Computed values

Fe2VS4 (space group Cm, #8) by PBEsol+SOC (remark: doubtful: it includes the strain energy of another functional's geometry) => energy of mixing from V3S4 and Fe3S4 in the C2/m structure -46.22 meV/atom